Simulation summary

At the r²SCAN level, the (001) surface of calcium iridium arsenide Ca₄Ir₈As₇ (P2₁/m, No. 11) (terminated by half a layer of Ca over Ir) shows a vacuum work function of 3.35 eV. At the r2SCAN with HSE06 band edges level, interstitial H in Ag2Ti4O9 (C2/m) shows a ZPL energy for hole capture by the 0 charge state of 2.54 eV, a dFC (hole capture, initial charge state 0) of 0.62 eV, a mean phonon energy ħω for hole capture at q = 0 of 91 meV, a Huang–Rhys factor (lower bound) for hole capture in the 0 charge state of 6.8, a classical barrier height Eb for nonradiative h⁺ capture at q = 0 of 1.49 eV and an emission peak energy for radiative hole capture in charge state 0 of 1.92 eV.